crystal & space group & case & method & result \\
\hline
triclinic Bi10Ca2O17 & P1, triclinic & chlorine interstitial (Cl(i)) & the study of a defect (r2SCAN+rVV10, against HSE06's band edges) & ΔH_f of the defect at E_F = E_VBM + E_g/2 in its most favorable growth limit 1.50 eV; midgap interstitial formation energy E_form relative to the elemental phase -0.40 eV \\
cubic ordered In0.125Ga0.875Sb & F-43m, cubic & nickel interstitial (Ni(i)) & the study of a defect (r2SCAN+rVV10, against HSE06's band edges) & ΔH_f of the defect at E_F = E_VBM + E_g/2 in its most favorable growth limit 1.90 eV; midgap interstitial formation energy E_form relative to the elemental phase 1.36 eV \\
orthorhombic Ag2GeSSe2 & Cmc2_1, orthorhombic & hydrogen interstitial (H(i)) & the study of a defect (r2SCAN+rVV10, against HSE06's band edges) & ΔH_f of the defect at E_F = E_VBM + E_g/2 in its most favorable growth limit 1.18 eV \\
AcH2I & P-3m1 & Sb on I's site & the study of a defect (r2SCAN+rVV10, against HSE06's band edges) & ΔH_f of the defect at E_F = E_VBM + E_g/2 in its most favorable growth limit 3.57 eV \\
Be2SnSiAs4 & I-4 & Hf on Sn's site & the study of a defect (r2SCAN, against HSE06's band edges) & ΔH_f of the defect at E_F = E_VBM + E_g/2 in its most favorable growth limit 1.46 eV; defect formation energy E_f (most stable site, E_F at mid-gap, growth conditions favoring the defect) 1.46 eV \\
trigonal ordered ZnTe0.8Se0.2 & P3m1, trigonal & antimony at the tellurium position (Sb(Te)) & the study of a defect (r2SCAN+rVV10, against HSE06's band edges, with one trapped carrier's self-interaction removed) & ΔH_f of the defect at E_F = E_VBM + E_g/2 in its most favorable growth limit 0.59 eV \\
monoclinic Cu2GeSTe3Zn & Cm, monoclinic & cobalt interstitial (Co(i)) & the study of a defect (r2SCAN+rVV10, against HSE06's band edges) & ΔH_f of the defect at E_F = E_VBM + E_g/2 in its most favorable growth limit 1.63 eV; midgap interstitial formation energy E_form relative to the elemental phase 1.17 eV \\
protoenstatite (MgO3Si) & - & copper interstitial (Cu(i)) & the study of a defect (r2SCAN, against HSE06's band edges) & ΔH_f of the defect at E_F = E_VBM + E_g/2 in its most favorable growth limit 3.16 eV; midgap interstitial formation energy E_form relative to the elemental phase 3.16 eV \\
Sr2Bi2Se5 & P-3m1 & interstitial P & the study of a defect (r2SCAN+rVV10, against HSE06's band edges) & ΔH_f of the defect at E_F = E_VBM + E_g/2 in its most favorable growth limit 1.73 eV; midgap interstitial formation energy E_form relative to the elemental phase 1.73 eV \\
BaSr2O3 & P-3m1 & interstitial S & the study of a defect (r2SCAN, against HSE06's band edges) & ΔH_f of the defect at E_F = E_VBM + E_g/2 in its most favorable growth limit 3.80 eV; midgap interstitial formation energy E_form relative to the elemental phase 2.00 eV \\
OZn & - & silver at the zinc position (Ag(Zn)) & the study of a defect (r2SCAN, against HSE06's band edges, with one trapped carrier's self-interaction removed) & ΔH_f of the defect at E_F = E_VBM + E_g/2 in its most favorable growth limit 2.09 eV \\
K2NiF4-type Ca2O4Si & - & phosphorus interstitial (P(i)) & the study of a defect (r2SCAN, against HSE06's band edges) & ΔH_f of the defect at E_F = E_VBM + E_g/2 in its most favorable growth limit 6.60 eV; midgap interstitial formation energy E_form relative to the elemental phase 6.24 eV \\